RuCrCN (space group P63mc, no. 186), at 5 GPa by r2SCAN => mean density of states in a window of roughly ±0.2 eV centred on E_F 0.655 states/eV per atom
NaAgNb2O6 (space group R3, no. 146) by MACE-MPA-0 (machine-learned potential) => incompressibility 105 GPa
HfSn3O8 (space group I-42m, no. 121), at 5 GPa by r2SCAN => electron effective mass m* 0.26 m_0
Ga3P2As (space group P3m1, no. 156), keeping the In3P2As lattice by PET-OMAD-S (machine-learned potential) => incompressibility 23 GPa